First-principles data

At the GGA-PBE level, HfTiPt2S8 (space group #12) (on the lattice of HfTiSn2S8) shows a me* of 0.49 mₑ.

At the GGA-PBEsol level, ScInY2O6 (space group #146) shows a me* of 0.47 mₑ.

At the GLLB-SC level, HfSnS4 (space group P-3m1) shows a me* of 0.48 mₑ.

At the r²SCAN level, hafnium zirconate (space group #115) (on the lattice of HfTiO4) (remark: doubtful: the result may have an error that comes from the set-up or the analysis) shows a me* of 0.96 mₑ.

At the GGA-PBE level, MgCd3S3Se (space group #160) (on the lattice of MgZn3S3Se) shows a me* of 0.16 mₑ.

According to PBE+D3(BJ), RbKH4N2 (space group #6) (-1.5% uniaxial strain along [100]) has a me* of 0.41 mₑ.

At the AM05 level, MgSn2ZnO4 (space group #99) shows a me* of 0.36 mₑ.

At the GGA-PBEsol level, GeSi7C8 (space group P3m1) shows a me* of 0.36 mₑ.

At the GGA-PBE level, Y3Sc2In3N8 (space group Pm) shows a me* of 0.25 mₑ.

At the r²SCAN level, YLu2ScO6 (space group #146) (-0.5% biaxial strain in the (11-20) plane) shows a me* of 0.55 mₑ.

According to PBEsol+U, Pb2SnTiO6 (space group #225) has a me* of 0.30 mₑ.

According to r²SCAN, CdS (space group P63mc) has a me* of 0.15 mₑ. Experimentally, CdS (phase not stated) has an electron mass of 0.21 m_e (averaged effective mass).

According to GGA-PBEsol, AgNa7O4 (space group #166) has a me* of 0.46 mₑ.

At the r2SCAN+rVV10 level, PtP2SnSe6 (space group C2) (-0.5% uniaxial strain along [001]) shows a me* of 0.55 mₑ.

According to GFN1-xTB (tight binding), willemite-II Si3N4 (space group I-43d) (-1.5% biaxial strain in the (110) plane) has a me* of 0.74 mₑ. In the lab, Si3N4 (amorphous) shows an electron mass of 0.5 m_e (film, approximate value).

At the GLLB-SC level, rutile SnO2 (space group P42/mnm) shows a me* of 0.25 mₑ. Experiment gives it an electron mass of 0.3 m_e (density-of-states).

According to GGA-PBEsol, NaLiNb2O6 (space group #146) (-3.6% biaxial strain in the (0001) plane, other dimensions held) (remark: doubtful) has a me* of 1.59 mₑ.

According to GGA-PBEsol, Li5PS4Cl2 (space group #38) (+0.5% biaxial strain in the (001) plane) has a me* of 1.24 mₑ.

At the GGA-PBE level, SnGeSi10 (space group #8) (remark: doubtful) shows a me* of 0.31 mₑ.

According to PBE+D2, a 2D form of indium(II) sulfide (+1.6% uniaxial strain in its plane, at right angles to a shortest lattice vector) has a me* of 0.24 mₑ.

According to revTPSS, Ba2Ta2O7 (space group #227) has a me* of 0.80 mₑ.

According to GGA-PBEsol, vacancy-ordered double perovskite rubidium hexachlorostannate(IV) (-1.5% uniaxial strain along [110]) has a me* of 0.47 mₑ.

At the r²SCAN level, YSc2In3N6 (space group I4mm) shows a me* of 0.35 mₑ.

According to LDA, PbSnBr2I2 (space group #160) has a me* of 0.33 mₑ.